Relaxed structures from a DFT study of these cases:
- an O dangling bond (backed by one Si) with F in place of the O near the interface of SiO2 on Si0.5Ge0.5(001) strained to Si
- an O dangling bond (backed by one Si) near the interface of SiO2 on Si0.5Ge0.5(001) strained to Si

They can include metastable forms and reference structures, such as a clean host or a free molecule. Learned potentials proposed many of the starting structures, and made any amorphous part.

A periodic cell (FGe44H5O68Si89), relaxed in r2SCAN:
207
Lattice="10.8886 0 0 0 10.8886 0 0.5626 0.159 30.5215" pbc="T T T"
O 2.863 8.161 0.135
O 8.371 2.671 0.267
Si 4.395 4.14 0.616
Si 1.691 7.085 0.582
Si 3.937 9.322 0.621
Si 1.316 1.248 0.705
Si 9.139 9.104 0.744
Si 7.28 1.542 0.777
Si 7.498 7.351 0.761
Si 9.428 3.792 0.862
Si 2.8 5.392 1.86
Ge 5.618 8.232 1.944
Ge 5.712 2.802 2.05
Si 8.296 5.502 2.014
Ge 0.137 8.229 1.962
Si 2.811 10.882 1.997
Si 8.281 10.819 2.122
Ge 0.103 2.638 2.177
Ge 4.202 6.763 3.303
Ge 4.215 1.389 3.361
Si 1.533 4.086 3.394
Ge 9.711 6.794 3.433
Si 1.489 9.555 3.425
Si 7.008 4.161 3.482
Si 6.878 9.553 3.487
Ge 9.621 1.266 3.562
Si 2.875 8.177 4.739
Si 2.886 2.768 4.79
Ge 5.548 5.437 4.838
Si 8.305 8.194 4.798
Si 8.319 2.766 4.856
Ge 0.172 5.398 4.852
Ge 0.147 10.809 4.93
Ge 5.531 10.9 4.871
Ge 1.549 1.384 6.226
Ge 6.962 1.396 6.25
Si 4.189 4.085 6.241
Ge 1.569 6.82 6.214
Ge 6.973 6.826 6.225
Si 4.154 9.511 6.218
Si 9.663 4.069 6.258
Si 9.611 9.488 6.275
Si 2.867 5.426 7.645
Si 8.3 5.41 7.621
Ge 0.15 8.171 7.643
Ge 5.577 8.217 7.634
Si 2.84 10.855 7.628
Si 8.289 10.869 7.646
Ge 0.159 2.745 7.667
Ge 5.584 2.776 7.659
Ge 4.182 1.359 9.017
Ge 9.65 6.768 9.033
Si 1.511 9.531 9.048
Ge 9.635 1.351 9.067
Si 1.546 4.085 9.056
Si 6.984 4.098 9.061
Ge 4.205 6.811 9.061
Si 6.949 9.551 9.055
Si 2.888 2.748 10.447
Si 8.302 8.173 10.396
Si 8.306 2.758 10.473
Ge 5.604 5.422 10.473
Ge 11.033 5.386 10.457
Si 2.856 8.213 10.452
Ge 11.025 10.846 10.479
Ge 5.554 10.895 10.451
Ge 1.541 6.785 11.847
Si 9.598 9.484 11.819
Ge 1.563 1.361 11.855
Ge 6.917 1.406 11.878
Si 4.223 4.075 11.868
Si 9.664 4.069 11.885
Ge 7.009 6.819 11.87
Si 4.171 9.575 11.858
Ge 10.961 8.121 13.213
Ge 5.589 8.25 13.201
Si 8.224 10.809 13.178
Ge 11.071 2.731 13.265
Si 2.912 5.418 13.255
Si 8.343 5.419 13.288
Si 2.867 10.892 13.324
Ge 5.563 2.798 13.374
Ge 9.611 1.249 14.509
Ge 4.273 6.854 14.624
Si 1.461 9.448 14.559
Si 1.593 4.08 14.652
Si 7.023 4.15 14.743
Si 6.917 9.542 14.675
Ge 4.176 1.397 14.825
Ge 9.645 6.781 14.762
Si 10.938 10.72 15.871
Si 8.377 2.66 15.968
Si 2.808 8.171 15.968
Ge 11.132 5.387 16.094
Ge 5.823 5.713 16.119
Si 8.267 8.235 16.083
Si 3.027 3 16.213
Ge 5.621 10.889 16.182
O 1.083 0.875 16.601
Si 10.082 3.608 17.247
Si 7.322 1.165 17.425
Si 4.239 4.603 17.352
Si 1.837 6.581 17.392
Si 3.984 9.602 17.364
Si 9.441 9.747 17.373
Si 0.813 2.009 17.726
O 2.305 2.663 17.706
Ge 6.95 7.179 17.777
O 3.075 5.634 17.908
O 8.421 10.93 17.919
H 3.07 10.552 18.059
O 5.02 3.968 18.634
H 9.657 3.998 18.603
O 6.818 2.005 18.733
O 1.123 7.207 18.715
O 10.005 8.959 18.703
Si 5.345 8.546 18.89
O 0.367 1.24 19.079
Si 6.33 3.404 19.385
O 7.554 4.476 19.423
Si 10.649 7.662 19.446
O 9.609 6.406 19.462
Si 8.025 6.027 19.656
O 5.958 9.831 19.738
O 4.755 7.517 20.035
Si 10.935 1.218 20.654
O 5.858 3.114 20.888
O 11.057 8.118 20.943
O 9.342 1.149 20.99
O 7.768 6.329 21.245
Si 5.656 10.388 21.234
O 4.675 0.78 21.287
O 0.662 2.573 21.27
O 0.717 10.756 21.26
O 3.274 2.936 21.533
Si 4.567 7.654 21.644
Si 4.749 2.329 21.751
O 1.589 4.947 21.943
Si 10.95 9.415 21.902
O 7.053 10.867 21.866
O 3.043 7.246 21.997
Si 8.609 0.232 22.124
Si 1.817 3.344 22.071
O 4.931 9.185 22.054
O 9.37 9.692 22.155
O 5.535 6.661 22.461
Si 7.032 6.106 22.681
Si 2.353 6.059 22.852
O 7.013 4.545 23.134
O 5.25 2.509 23.278
O 0.808 9.143 23.298
O 8.77 0.965 23.547
F 1.685 2.904 23.583
O 3.511 5.231 23.61
O 7.71 6.963 23.878
O 1.37 6.679 23.963
Si 6.236 3.497 24.11
Si 0.679 8.045 24.475
O 10.03 7.722 24.751
Si 8.132 1.212 25.006
O 7.25 2.567 24.955
O 5.369 4.356 25.169
Si 3.954 5.129 25.154
Si 8.592 7.207 25.213
O 7.234 10.806 25.43
O 4.124 6.615 25.763
O 1.354 8.605 25.811
O 2.79 4.306 25.889
O 9.372 1.439 26.015
O 8.729 5.801 26.021
O 7.979 8.36 26.181
O 5.465 8.866 26.224
Si 6.92 9.563 26.432
H 2.833 10.585 26.36
O 0.8 2.687 26.649
Si 4.583 7.672 26.898
Si 2.162 9.422 26.949
Si 10.204 2.236 27.142
Si 2.076 3.566 27.114
O 9.394 3.605 27.493
Si 9.003 5.184 27.496
O 3.278 8.384 27.546
O 3.171 2.601 27.815
O 5.339 4.154 27.915
O 6.968 10.178 27.937
O 5.448 6.837 27.997
O 1.126 9.941 28.083
O 5.432 1.455 28.246
O 1.649 4.717 28.16
O 10.231 6.032 28.164
O 10.391 1.185 28.371
O 7.646 5.359 28.353
Si 4.611 2.823 28.506
Si 6.055 5.454 28.591
Si 6.193 0.233 29
Si 0.602 5.532 29.066
Si 11.043 10.762 29.082
O 9.921 9.752 29.689
O 1.421 6.737 29.773
O 5.118 10.213 29.811
H 7.758 7.276 29.853
O 7.266 0.913 29.991
O 4.452 3.127 30.094
H 2.443 2.301 30.217
O 10.884 4.516 30.153
O 5.761 5.393 30.194
O 0.961 0.329 30.403

A periodic cell (FGe44H5O68Si89), relaxed in HSE06:
207
Lattice="10.8886 0 0 0 10.8886 0 0.5626 0.159 30.5215" pbc="T T T"
O 2.873 8.155 0.153
O 8.37 2.672 0.289
Si 4.403 4.15 0.619
Si 1.702 7.079 0.595
Si 3.943 9.316 0.638
Si 1.325 1.232 0.712
Si 7.282 1.541 0.787
Si 7.513 7.347 0.784
Si 9.15 9.107 0.755
Si 9.428 3.789 0.88
Si 2.813 5.396 1.873
Si 8.3 5.497 2.035
Ge 0.143 8.224 1.971
Ge 5.628 8.227 1.956
Si 2.807 10.866 2.013
Ge 5.71 2.799 2.055
Si 8.284 10.817 2.129
Ge 0.113 2.63 2.18
Ge 4.209 6.763 3.316
Ge 4.212 1.384 3.365
Si 1.543 4.083 3.396
Ge 9.716 6.793 3.444
Si 1.491 9.545 3.441
Si 7.006 4.156 3.491
Si 6.885 9.551 3.494
Ge 9.625 1.264 3.567
Si 2.879 8.173 4.749
Si 2.888 2.765 4.795
Ge 5.549 5.434 4.847
Si 8.309 8.194 4.803
Si 8.321 2.763 4.859
Ge 0.179 5.392 4.855
Ge 0.147 10.805 4.937
Ge 5.532 10.898 4.874
Ge 1.551 1.381 6.229
Si 4.189 4.082 6.247
Ge 1.573 6.813 6.22
Ge 6.976 6.823 6.229
Si 4.156 9.509 6.222
Ge 6.965 1.392 6.252
Si 9.665 4.066 6.258
Si 9.61 9.485 6.281
Si 2.869 5.42 7.65
Si 8.304 5.406 7.62
Ge 0.151 8.168 7.642
Ge 5.578 8.215 7.636
Si 2.843 10.851 7.629
Si 8.29 10.865 7.649
Ge 0.159 2.743 7.667
Ge 5.586 2.773 7.658
Ge 4.184 1.357 9.016
Ge 9.651 6.766 9.032
Si 1.512 9.528 9.045
Ge 9.634 1.35 9.068
Si 1.547 4.081 9.057
Si 6.988 4.095 9.059
Ge 4.205 6.81 9.062
Si 6.95 9.549 9.055
Si 2.889 2.746 10.443
Si 2.853 8.212 10.45
Si 8.301 8.171 10.392
Ge 5.556 10.893 10.45
Si 8.304 2.756 10.471
Ge 5.607 5.419 10.469
Ge 11.035 5.385 10.455
Ge 11.026 10.842 10.474
Ge 1.565 1.356 11.849
Ge 1.541 6.785 11.847
Si 9.597 9.481 11.813
Ge 6.917 1.404 11.879
Si 4.222 4.072 11.86
Si 9.661 4.068 11.879
Ge 7.009 6.817 11.865
Si 4.167 9.575 11.852
Si 2.916 5.415 13.245
Ge 10.958 8.124 13.21
Ge 5.584 8.248 13.19
Si 8.226 10.802 13.172
Ge 11.069 2.729 13.252
Si 8.342 5.416 13.279
Si 2.866 10.888 13.319
Ge 5.558 2.796 13.369
Ge 9.615 1.247 14.498
Si 1.593 4.077 14.634
Ge 4.269 6.852 14.618
Si 1.462 9.45 14.557
Si 7.019 4.15 14.732
Si 6.912 9.539 14.663
Ge 4.17 1.393 14.82
Ge 9.637 6.781 14.753
Si 8.373 2.657 15.945
Si 10.935 10.718 15.865
Si 2.806 8.169 15.962
Ge 11.132 5.384 16.069
Ge 5.821 5.713 16.11
Si 8.249 8.227 16.073
Si 3.015 2.998 16.201
Ge 5.619 10.883 16.171
O 1.067 0.855 16.627
Si 10.075 3.61 17.217
Si 4.232 4.599 17.337
Si 9.427 9.74 17.348
Si 7.321 1.165 17.405
Si 1.832 6.574 17.377
Si 3.985 9.597 17.358
Si 0.801 2.016 17.721
O 2.291 2.667 17.688
Ge 6.942 7.173 17.777
O 3.07 5.63 17.89
O 8.418 10.929 17.892
H 3.071 10.549 18.046
O 5.022 3.965 18.611
H 9.639 4.016 18.564
O 6.819 2.012 18.705
O 1.107 7.194 18.693
O 9.996 8.944 18.666
Si 5.338 8.545 18.894
O 11.239 1.29 19.092
Si 6.325 3.401 19.368
O 7.547 4.472 19.419
Si 10.64 7.661 19.425
O 9.601 6.407 19.464
Si 8.021 6.019 19.657
O 5.944 9.831 19.738
O 4.753 7.523 20.042
Si 10.925 1.242 20.665
O 5.842 3.102 20.864
O 11.058 8.139 20.91
O 9.335 1.169 21.006
O 7.766 6.315 21.244
Si 5.649 10.389 21.232
O 0.708 10.773 21.246
O 4.666 0.776 21.286
O 0.65 2.586 21.298
O 3.265 2.933 21.529
Si 4.572 7.659 21.649
Si 4.74 2.326 21.738
Si 10.943 9.427 21.875
O 7.049 10.868 21.853
O 1.595 4.948 21.963
O 3.053 7.243 22.002
Si 8.602 0.233 22.121
Si 1.818 3.346 22.084
O 4.928 9.191 22.056
O 9.364 9.697 22.125
O 5.551 6.681 22.467
Si 7.04 6.108 22.684
Si 2.354 6.067 22.862
O 6.998 4.551 23.139
O 5.245 2.512 23.26
O 0.795 9.152 23.271
O 8.759 0.936 23.555
F 1.701 2.898 23.592
O 3.506 5.245 23.629
O 7.738 6.953 23.875
O 1.364 6.7 23.956
Si 6.224 3.492 24.102
Si 0.681 8.07 24.462
O 10.038 7.752 24.767
O 7.241 2.559 24.935
Si 8.126 1.21 25.007
O 5.351 4.33 25.169
Si 3.951 5.127 25.167
Si 8.605 7.219 25.215
O 7.228 10.815 25.454
O 4.147 6.607 25.775
O 1.375 8.65 25.777
O 2.779 4.324 25.907
O 9.367 1.459 26.006
O 8.755 5.82 26.03
O 7.972 8.368 26.174
O 5.465 8.864 26.243
Si 6.915 9.567 26.445
H 2.855 10.605 26.392
O 0.804 2.684 26.656
Si 4.584 7.668 26.909
Si 2.167 9.433 26.945
Si 10.204 2.24 27.138
Si 2.074 3.567 27.123
O 9.403 3.613 27.49
Si 9.014 5.191 27.499
O 3.268 8.377 27.536
O 3.179 2.611 27.816
O 5.356 4.152 27.924
O 5.44 6.835 28.014
O 6.956 10.179 27.95
O 1.115 9.934 28.071
O 1.637 4.701 28.179
O 10.237 6.031 28.182
O 5.426 1.458 28.274
O 7.65 5.371 28.342
O 10.384 1.175 28.355
Si 4.613 2.831 28.515
Si 6.063 5.455 28.596
Si 6.191 0.235 29.018
Si 0.603 5.527 29.084
Si 11.043 10.76 29.074
O 9.931 9.753 29.701
O 1.436 6.72 29.791
O 5.124 10.218 29.837
H 7.782 7.258 29.879
O 7.267 0.914 30.003
O 4.439 3.153 30.096
H 2.491 2.282 30.248
O 10.877 4.527 30.176
O 5.781 5.391 30.199
O 0.971 0.339 30.381
